aqueous conversion of [As(C2H4NO2)(OH)3]⁻ (seesaw, singlet, ligand bound by 1 amine N) to [AsO(C2H4NO2)(OH)]⁻ (trigonal pyramidal, singlet, ligand bound by 1 amine N), balanced by liquid water; ligand, in any protonation state: glycinate | PBE0-D3(BJ)/SMD//B3LYP-D4 with no outer waters (remark: not checked against measurements) | standard ΔG at 25 °C 8.6 kJ mol⁻¹
amorphous oxide with a metal composition of In:Ga:Zn = 4:1:1, O atom (bonded to 2 In and 1 Ga; 3.13 Å from the defect) at an O vacancy (charge 0; the missing O was bonded to 2 In, 1 Ga and 1 Zn; nearest metals Zn at 1.7 Å, Ga at 1.7 Å, In at 2.4 Å, In at 2.4 Å and Ga at 3.3 Å) | r2SCAN (remark: not checked against measurements; a learned potential made the glass; with the core hole its sign may differ) | initial-state O 1s core-level shift (CLS) from the mean O binding energy in the defect-free film 0.28 eV | change in the atom's initial-state O 1s binding energy on introducing the defect 0.16 eV
Ge(100)-2×1 with each dimer capped by one OH and one H and all OH aligned along one side of the row, etch step (*Ge)2(*GeH)Ge(OH) + HF(g) → (*Ge)(*GeH)GeF(OH) + *GeH (HF breaking the Ge-Ge back bond), at the Ge that loses its 2.44 Å bond, starting from O at 1.80 Å and Ge at 2.44, 2.45, 2.52 Å, 1.28 nm² surface cell | rev-vdW-DF2//r2SCAN+rVV10 (remark: not checked against measurements) | energy of adsorption before reaction (negative = favourable) -0.79 eV | relative energy of the product (separated reactants = 0) -0.04 eV
molybdenum interstitial in amorphous As2Se3, averaged over the lowest-energy site in each cell | HSE06 on r2SCAN geometries (remark: not checked against measurements; a learned potential made the glass; the guest binds to a flaw of the glass in some cells) | (2+/+) thermodynamic transition level above the valence band edge 0.48 eV | (+/0) thermodynamic transition level above the valence band edge 1.04 eV
LaLuO3 (perovskite), epitaxial (110) film, in-plane biaxial strain of +2%, orthorhombic Pnma, pseudocubic a ≤ b, monodomain, 0 K, strain held fixed | r2SCAN+rVV10 with PBEsol's Born charges and ε∞ (remark: not checked against measurements) | min. principal dielectric constant (static) 25.9 | principal static dielectric constant ε_2 (ε_1 ≤ ε_2 ≤ ε_3) 28.9 | ε_static (largest eigenvalue) 34.4
Si52N56H16 model of Si-rich a-SiN:H with 13% hydrogen content, reaction Si-Si + H2 → Si-H + H-Si of one molecule with one Si-Si bond, at one 2.37 Å bond picked as typical, with the attacked Si bonded to 1 H, 2 N and 1 Si, and the leaving Si to 2 N and 2 Si at angles of 105°, 115° and 124° to the bond, in the product | r2SCAN+rVV10 (remark: the glass is a bond-switching model) | Bader effective charge of the Si being attacked 2.89 e | QTAIM charge of the leaving Si atom 2.26 e | atoms-in-molecules (AIM) net charge of the molecule's attacking hydrogen -0.68 e | net atomic charge of the transferred H from Bader analysis -0.67 e
thermal ALD of ZrSi2 on Si-terminated ZrSi2(021) (axes c < a < b) from Zr(CH3)2Cp2, then SiH3N(CH3)2, doses: 10 Pa for 2 s then 100 Pa for 10 s, with 5 s purges | a mean-field microkinetic model on rev-vdW-DF2 (worse than guessing on published processes) (remark: this model missed its lab check; the model has no sink for the precursor's carbon, so any that stays limits growth; saturation is unsure, as dense layers rebuild the surface; no growth of ZrSi2, with solid Si3N4 favoured; that may be false, as this functional puts deposition too far uphill) | net areal density of Si atoms added per cycle at 100 °C 0.00 atoms/nm² | net areal density of Zr atoms added per cycle at 100 °C 0.00 atoms/nm² | net areal density of Si atoms added per cycle at 200 °C 0.00 atoms/nm² | net areal density of Zr atoms added per cycle at 200 °C 0.00 atoms/nm² | net areal density of Si atoms added per cycle at 300 °C 0.00 atoms/nm² | net areal density of Zr atoms added per cycle at 300 °C 0.00 atoms/nm²
the reaction Al(N(CH3)2)2Cl* → Al(N(CH3)2)Cl* + N(CH3)2* on Al-terminated NiAl(100) | RPBE//rev-vdW-DF2 (remark: this method puts whole depositions too far uphill) | surface reaction energy ΔE, each adsorbate in its own cell -0.17 eV
amorphous oxide with a metal composition of In:Ga:Zn = 10:1:1, O atom (bonded to 4 In; 3.97 Å from the defect) at interstitial H (charge -1; as a hydroxyl; nearest metals Ga at 2.5 Å, In at 2.7 Å, In at 2.9 Å, In at 2.9 Å and In at 2.9 Å) | LAK on r2SCAN geometries (remark: such values missed their lab check; a learned potential made the glass; metals trap two of the electrons, and in HSE06 such forms are almost never as stable as charge +1; the sign means little, as η is near 1) | C_Q(¹⁷O) 2.21 MHz
reaction Ru(dmbd)(CO)3* → Ru(CH3C(CH2)C(CH2)CH2)(CO)3* + H* on Al-terminated RuAl(100) precovered with 6.2 CH3 per nm², 1.61 nm² cell, dmbd: 2,3-dimethylbutadiene | RPBE//rev-vdW-DF2 (remark: the barrier may be too high, as the path starts above the reactants' lowest state; it binds differently on the clean surface) | ΔE_a,app (covered − clean), with gas-phase reference states 3.59 eV
InGaZnO4 in a low-density amorphous state at 5.53 g/cm³, O atom (bonded to 2 Ga and 1 Zn; 3.26 Å from the defect) at interstitial H (charge -1; as H on metal; nearest metals Ga at 1.5 Å, Ga at 2.7 Å, Ga at 2.8 Å, Ga at 3.2 Å and Zn at 3.3 Å) | r2SCAN (remark: not checked against measurements; a learned potential made the glass; usually not the lowest form at this charge; includes a lasting rearrangement of the glass; without the cell's charged background, about 0.2 eV higher per unit of positive charge; with the core hole its sign may differ) | initial-state O 1s core-level shift (CLS) from the mean O binding energy in the defect-free film 0.28 eV | change in the atom's initial-state O 1s binding energy on introducing the defect 0.17 eV
SiC (P63mc, no. 186), primary knock-on silicon atom, 4H, one of the inequivalent sites, 4 bonds to C, 192-atom cell, T = 0 K, recoil ~3° off [0001], 3° off the vector to a bonded neighbor, impact parameter b = 0.1 Å for C lying 1.9 Å ahead | r2SCAN molecular dynamics | maximum displacement of the primary knock-on atom after a recoil of 74 eV 4.74 angstrom